Simulation summary

Task: estimate the HSE06 result for W2NiAl3 in R-3m (-4.5% uniaxial strain along [0001], other dimensions held).
Answer: calculated band gap 0.00 eV

Q: What does rVV10 give for Sn6SSeTe4 in No. 156?
A: The density is 5.835 g/cm^3, the average distance from each atom to its closest neighbor is 3.064 Å, the a is 4.457 Å, the lattice parameter c is 22.07 Å and the average first-shell bond length around the Sn site is 3.089 Å.